Computed values

Compound & System & Method & B-Ge internuclear distance across the new bond in the optimized product structure [Å] \\
\hline
H-covered Si(001)-2×1 & reaction BCl3(g) + H* → BCl2* + HCl(g) (exchange with a surface group; the two bonds swap partners) at a surface Ge atom next to Ge, 2.36 nm² cell & r2SCAN+rVV10 & 2.04 \\
Ge(100) (2×1) surface with two H per dimer, one on each dimer atom & reaction Ge-H* + BCl3 → Ge-BCl2* + HCl (ligand exchange on a hydrogen-ended surface), lateral cell area of 1.28 nm² & r2SCAN+rVV10 & 2.04 \\